Calculated properties

- PdRu6 in C2/m, no. 12: SG4 average volume per atom 13.5 Å³ per atom